Simulation summary

formula, space group, case, method, remark, result
amorphous 4:2:3 indium-gallium-zinc oxide, -, "O atom (bonded to 1 In, 2 Ga and 1 Zn; 3.03 Å from the defect) at interstitial H (charge +1; as a hydroxyl; nearest metals Zn at 2.5 Å, Zn at 2.5 Å, In at 2.5 Å, Ga at 2.8 Å and Ga at 2.8 Å)", DFT-r2SCAN, "not checked against measurements; a learned potential made the glass; without the cell's charged background, about 0.2 eV higher per unit of positive charge; with the core hole its sign may differ", initial-state O 1s binding-energy shift (relative to its element's mean in the defect-free film) 0.79 eV; initial-state O 1s binding-energy shift (relative to the same atom without the defect) 0.06 eV
bare non-crystalline InGaZnO4, -, "C atom (bonded to 3 H and C; one of 2 alike) of intact adsorbed Ru(EtCp)2, coverage = 0.86/nm2", PBEsol ΔSCF on r2SCAN+rVV10 geometries, "not checked against measurements; one small patch, and a learned potential made the glass; a bond of the surface opens", core-level C 1s binding-energy shift (relative to C bonded to 3 H and C in gaseous Ru(EtCp)2) 0.61 eV
the reaction BBB* → B2* + B* on Si-terminated tetragonal MoSi2(112), -, -, RPBE//rev-vdW-DF2, not checked against measurements; the surface itself rearranges; an adsorbed atom has sunk below the surface, reaction energy (each species adsorbed separately) 0.35 eV
cubic In2O3, -, "Sb_In, charge +2, on the In site with 6 O at 2.18 Å, atom: In with 6 O at 2.10 to 2.33 Å, 3.4 Å from the defect", PBEsol ΔSCF on r2SCAN geometries, "such values missed their lab check, which had only other elements", core-level In 3d binding-energy shift (relative to the same site in the perfect crystal) 0.82 eV; core-level In 3d binding-energy shift (relative to the mean over In's sites in the perfect crystal) 0.83 eV
single Cu atom on unsupported monolayer hexagonal BN with one B vacancy at 6% equibiaxial tensile strain, -, -, RPBE on r2SCAN+rVV10 geometries, the same calculation in r2SCAN+rVV10 missed its lab check, "binding energy (at its deepest site, against the free atom, positive if bound) 5.79 eV; energy relative to the free atom (at the transition state for passing through) -5.58 eV; energy relative to an adatom on the pristine sheet (at its deepest site) -5.78 eV; energy relative to an adatom on the pristine sheet (at the transition state for passing through) -5.58 eV"
bare Co(0001), -, "reaction Ru(tmm)(CO)3 → C7H5O3Ru* + H* (by C-H scission; Ru(tmm)(CO)3 = tricarbonyl(trimethylenemethane)ruthenium) at a full inhibitor layer of (dimethylamino)trimethylsilane (bound by SiMe3(NMe2) → SiC5H14N* + ½ H2; 2.0 per nm²), less one molecule per cell,, 1.47 nm² cell", r2SCAN+rVV10, an unconfirmed saddle, Bader charge of the reacting Co atom at the transition state 0.09 e; Bader charge of the reacting C atom at the transition state -0.41 e; Bader charge of the reacting H atom at the transition state -0.10 e
the gas-phase dissociative electron attachment e⁻ + GeEt3Cl → GeEt2Cl + C2H5⁻, -, -, ωB97M-V//ωB97X-D3(BJ), not checked against measurements, thermochemical threshold energy at 0 K 3.49 eV
Si(100)(2×1) with two H atoms per dimer (one on each Si), -, "etch step (*O)(*Si)(*SiH)SiF + HF(g) + H2O(g) → (*Si)(*SiH)SiF2···*OH + H2O(g) (HF adding across the Si-O back bond, with H2O as the proton's relay; O inserted in one of its back bonds), 1.18 nm² supercell", HSE06-D3(BJ)//r2SCAN+rVV10 with a CCSD(T) cluster correction, r2SCAN+rVV10 missed its lab check on barriers, activation barrier (from the adsorbed state) 0.90 eV; transition-state energy (relative to the separated reactants) 0.14 eV; reverse barrier (from the adsorbed products) 0.24 eV
single gas-phase pair of neutral Ca and La atoms, -, "lowest-energy electronic solution found, vs. two non-interacting atoms", scalar-relativistic LDA, not checked against measurements, interaction energy (1.2 Å apart) 76.91 eV; interaction energy (1.3 Å apart) 52.49 eV; interaction energy (1.4 Å apart) 36.35 eV; interaction energy (1.5 Å apart) 24.92 eV; interaction energy (1.6 Å apart) 16.95 eV; interaction energy (1.8 Å apart) 7.426 eV
gas-phase reaction [Zr(NH2)4]2 → 2 Zr(NH2)4, -, -, ωB97M-V//PBE0-D3(BJ), not checked against measurements, dissociation enthalpy at 298 K 159.7 kJ/mol; Gibbs energy of reaction at 298 K and 1 bar 95 kJ/mol; Gibbs energy of reaction at 500 K and 1 bar 49 kJ/mol; Gibbs energy of reaction at 700 K and 1 bar 4 kJ/mol
gaseous MoO(OH)2, -, name: dihydroxooxomolybdenum, ωB97X-D3(BJ), a ground state's spin is unsure, Hirshfeld charge on the Mo atom 0.81 e; Hirshfeld charge on the lone O on the central Mo -0.37 e; Hirshfeld charge on each hydroxo ligand -0.22 e; Hirshfeld spin population on the Mo atom 1.83; Hirshfeld spin population on the lone O on the central Mo -0.02; Hirshfeld spin population on each hydroxo ligand 0.09
Si–O bond cleavage in Si(OH)F2-OSiH3 (SiO2 cluster model) by HF with H3PO4 in aqueous solution, -, "associative reaction path, 1 M etchant as a preformed complex, 3 added explicit waters", ωB97M-V/SMD//B3LYP-D4, this method missed its lab check, "Gibbs energy barrier at 25 °C (largest rise from the reactants or any minimum reached first) 46.0 kJ/mol; log10 of the Eyring rate per bond in s⁻¹ (25 °C, 1 mol/L of preassociated etchant) 4.7"
Ga vacancy near the interface of Al2O3 on GaN(0001), -, "1.6 Å into GaN from interface 2, N-face GaN (000-1) / Al2O3, 4-fold N coordination", HISS, one site in one model; not converged with the cell's size; the same calculation in HSE06 missed its lab check, effective correlation energy U (charge -2) 0.68 eV
NiSi, Pnma, off-center substitutional F at the Ni site, RPBE, not checked against measurements, "formation energy relative to that of F's most stable site (extreme Ni-rich limit, where a native defect costs no energy) 1.88 eV; formation energy relative to that of F's most stable site (extreme Si-rich limit, where a native defect costs no energy) 0.00 eV; formation energy relative to that of F's most stable site (chemical potentials midway between their two extremes) 0.00 eV"
reaction Ti(N(CH3)2)2* + H* → Ti(N(CH3)2)* + HN(CH3)2* on Si/Ti-terminated Ti5Si3(0001), -, -, harmonic transition-state theory on rev-vdW-DF2, "this method missed its lab check on barriers; the program warned about an electronic state; the saddle is only one stage's, and another may be higher; DFT didn't follow the whole path", "log10 of the forward rate constant in s⁻¹ (200 °C, per site at unit coverages) -9.4; log10 of the forward rate constant in s⁻¹ (300 °C, per site at unit coverages) -5.3; log10 of the forward rate constant in s⁻¹ (400 °C, per site at unit coverages) -2.4; log10 of the backward rate constant in s⁻¹ (300 °C, per site at unit coverages) 9.7"
single gas-phase pair of neutral Sc and Bi atoms, -, lowest-energy electronic solution found, scalar-relativistic r2SCAN, -, highest occupied orbital energy (0.3 Å apart) -5.12 eV; highest occupied orbital energy (0.35 Å apart) -5.31 eV; highest occupied orbital energy (0.4 Å apart) -3.70 eV; highest occupied orbital energy (0.45 Å apart) -3.82 eV; highest occupied orbital energy (0.5 Å apart) -3.85 eV; highest occupied orbital energy (0.6 Å apart) -4.05 eV
first transition state in the aqueous oxidation of the Si-Si bond of Si(SiH3)2(OH)-SiH3 (a cluster model of silicon) by H2O2 with HCl, -, "3 further explicit waters, etchant at 1 mol/L, its parts already together, multistep oxidation; at this point: Si-O forms and H transfer", B3LYP-D4/C-PCM, -, Si-Si distance (bond to the leaving group) 2.358 Å; magnitude of the imaginary frequency 229 cm-1; Si-O distance (forming bond) 2.071 Å; angle between the forming bond and the bond to the leaving group 84 degrees
T-phase (P4mm) BaTiO3 (001) layer between two grounded Rh (001) contacts, -, "16 cation planes thick, ending in TiO2 below and BaO above, fcc Rh strained to fit the film, abrupt single-domain model, polarized toward the top interface", LDA on r2SCAN+rVV10 geometries, the same calculation in HSE06 missed its lab check; a band edge may be pinned at the Fermi level, electron barrier (interface that the polarization points away from) 0.29 eV; electron barrier (interface that the polarization points toward) 0.55 eV; hole barrier (interface that the polarization points away from) 1.50 eV; hole barrier (interface that the polarization points toward) 1.24 eV
the gas-phase dissociation GaMe2(OCH2CF3) → GaMe(OCH2CF3) + CH3, -, -, r2SCAN-D4//ωB97X-D3(BJ), not checked against measurements, bond dissociation energy at 0 K 2.96 eV
Pd2Si, P-62m, "random substitution of palladium by silicon, 5% of Pd sites, equivalent to 3.2 per 100 total lattice sites", DFT-PBEsol, "a cell changed shape, which a film might not allow", density 9.29 g/cm³; volume change from the perfect crystal with as many sites (uncertain by 0.5 points or more) 0.2 %
amorphous 2:1:3 indium-gallium-zinc oxide, -, "O atom (bonded to 1 In, 1 Ga and 2 Zn; to 1 In, 1 Ga and 1 Zn without the defect; 2.15 Å from the defect) at an O vacancy (charge +2; the missing O was bonded to 1 In, 1 Ga and 2 Zn; nearest metals Zn at 1.8 Å, In at 2.1 Å, Zn at 2.5 Å, Ga at 2.7 Å and Zn at 3.1 Å)", HSE06 on r2SCAN geometries, such values missed their lab check; a learned potential made the glass; includes a lasting rearrangement of the glass, quadrupole coupling C_Q of ¹⁷O 3.18 MHz
"HCHO-based thermal ALD of ruthenium from [Ru(η⁶-p-cymene)(η⁴-1,3-cyclohexadiene)] on Ru(0001)", -, "doses: 10 Pa for 2 s then 100 Pa for 10 s, with 5 s purges, chd: 1,3-cyclohexadiene, cymene: p-cymene", a mean-field microkinetic model on RPBE//rev-vdW-DF2 (worse than guessing on published processes), "this model missed its lab check; the model has no sink for the precursor's carbon, so any that stays limits growth; no growth of Ru, with solid C favoured; that may be false, as this functional puts deposition too far uphill", net Ru growth per cycle (100 °C) 0.00 atoms/nm²; net Ru growth per cycle (300 °C) 0.00 atoms/nm²; net Ru growth per cycle (400 °C) 0.00 atoms/nm²
ordered Sc0.125Al0.875N, Cm, "La_Al, ordered compound, not a random alloy, Wyckoff site 2a, 4 × N at d_avg = 1.91 Å", DD-RSH-CAM, -, zero phonon line (electron capture at charge +1) 4.90 eV; relaxation energy (electron capture at charge +1) 0.77 eV; mean phonon energy (electron capture at charge +1) 72 meV; lower bound on the Huang Rhys factor (electron capture at charge +1) 10.7; classical barrier to nonradiative capture (electron capture at charge +1) 5.51 eV; emission peak if radiative (electron capture at charge +1) 4.13 eV
the aqueous cleavage of the Si-O bond of Si(OH)3-OAl(OH)3⁻ (a cluster model of a silicate of Al) by water (helped by H3PO4), -, "3 further explicit waters, etchant at 1 mol/L, associative path", ωB97M-V/SMD//B3LYP-D4, "this method missed its lab check; includes the metal's uptake of water; the metal may hold too few waters; forms with a further bridge, which can be much lower, were left out", electronic energy of the product complex relative to the separated reactants -70.7 kJ/mol
(0001)-oriented β-Si3N4 with surface concentrations of 6.0 × 10¹⁴ NH2/cm² and 6.0 × 10¹⁴ NH/cm², -, "C atom (in C8H10O2Ru; bonded to 3 H and C; one of 2 alike) of the adsorbed product of the step Ru(dmbd)(CO)3 → Ru(dmbd)(CO)2* + CO (dmbd = 2,3-dimethylbutadiene), coverage = 0.67/nm2", HSE06 ΔSCF on r2SCAN+rVV10 geometries, not checked against measurements; the product may have lower forms, core-level C 1s binding-energy shift (relative to C bonded to 3 H and C in gaseous Ru(dmbd)(CO)3) -1.64 eV
fcc Al, -, "vacancy-mediated vanadium diffusion on the Al sublattice, path: the lowest for long-range travel", RPBE, the same calculation in PBEsol missed its lab check, migration volume (positive if pressure raises the barrier) 6.5 Å³; slope of the migration barrier with tensile biaxial strain in the (111) plane (minimum over orientations) -52 meV/%; slope of the migration barrier with tensile biaxial strain in the (111) plane (maximum over orientations) -14 meV/%; slope of the migration barrier with tensile strain under uniaxial stress along [100] (minimum over orientations) -72 meV/%; slope of the migration barrier with tensile strain under uniaxial stress along [100] (maximum over orientations) 23 meV/%
reaction of HF with the arsenic-doped oxide model cluster SiF3-OAs(OH)2 in water that breaks the Si–O bond, -, "1 M etchant, 3 more waters treated explicitly, associative channel", ωB97M-V/SMD//B3LYP-D4, this method missed its lab check, "Gibbs energy of the reactant complex relative to the separated reactants (25 °C) 22.4 kJ/mol; Gibbs energy of the first transition state relative to the separated reactants (Si-F forms and H transfer, 25 °C) 43.1 kJ/mol; Gibbs energy of the first intermediate relative to the separated reactants (adduct, 25 °C) -5.2 kJ/mol; Gibbs energy of the second transition state relative to the separated reactants (Si-O forms, 25 °C) 24.7 kJ/mol; Gibbs energy of the second intermediate relative to the separated reactants (adduct, 25 °C) 9.8 kJ/mol; Gibbs energy of the third intermediate relative to the separated reactants (adduct, 25 °C) -9.7 kJ/mol"
clean W(110), -, "ordered monolayer of the phosphonic acid C6H7O3P (R-PO(OH)2 → RPO3* + H2, R = phenyl), areal density 4.04 nm⁻², 2-molecule supercell", rev-vdW-DF2, this kind of calculation missed its lab check; such tilts were far too large, mean tilt of the tails from the surface normal 5.5 degrees
hydroxylated (101) face of α-cristobalite SiO2 with 4.9 OH nm⁻² present as single silanols, -, "band of the antisymmetric N-C stretch of CH3 bonded to N (mixed with the rock of CH3 bonded to C; rock of CH3 bonded to N; one mode per cell) at the reacting site after the step O-H* + Mo(NtBu)2(NMe2)2 → O-Mo(NtBu)2(NMe2)* + HNMe2, 1.6 nm² supercell", r2SCAN+rVV10, such values missed their lab check in r2SCAN+rVV10; the product may have lower forms, harmonic wavenumber 1180 cm-1
amorphous 5:1:3 indium-gallium-zinc oxide, -, "Zn atom (bonded to 4 O at 1.93 to 2.06 Å), quenched, defect-free, sample ID 4", HSE06 on r2SCAN geometries, such values missed their lab check; a learned potential made the glass, quadrupole coupling C_Q of ⁶⁷Zn -24.8 MHz
reaction C2H6* → C2H5* + H* on Si-terminated ZrSi2(021) (axes c < a < b), -, -, harmonic transition-state theory on RPBE//rev-vdW-DF2, "the barrier may be too low, as DFT didn't follow the whole path; the reactant is unbound in this method, so this means little", log10 of the forward rate constant in s⁻¹ (200 °C) -4.2; log10 of the forward rate constant in s⁻¹ (300 °C) -1.6; log10 of the forward rate constant in s⁻¹ (400 °C) 0.2
the reaction Mo(CH2CHCH2)Cp(CO)2* + O* → Mo(CH2CHCH2)Cp(CO)* + CO2* on Mo(321), -, -, harmonic transition-state theory on rev-vdW-DF2, "this method missed its lab check on barriers; the barrier may be far too high, as the path may not begin at the reactant's lowest pose; only an estimate, as no saddle converged", "log10 of the forward rate constant in s⁻¹ (200 °C, per site at unit coverages) -27.3; log10 of the forward rate constant in s⁻¹ (300 °C, per site at unit coverages) -20.1; log10 of the forward rate constant in s⁻¹ (400 °C, per site at unit coverages) -15.0; log10 of the backward rate constant in s⁻¹ (300 °C, per site at unit coverages) -16.2"